Calculated properties

1. CdZnS2 [F-43m]: Stillinger-Weber (force field) energy relative to the P-4m2 order 7.931 meV/atom
2. Co₈SiGe₃ [P6̄m2]: r²SCAN (remark: doubtful: the average over energy may be far from the value at the Fermi level itself, and can even change the other way) density of states within about 0.4 eV of the Fermi level 0.959 states/eV per atom
3. Sr₂ZrTiO₆ [Amm2]: GGA-PBEsol (remark: without LO-TO splitting) highest zone-center phonon frequency 768 cm-1
4. In₃Na₅O₄ [C2/m]: SevenNet-0 (machine-learned potential) (remark: without LO-TO splitting) highest zone-center phonon frequency 440 cm-1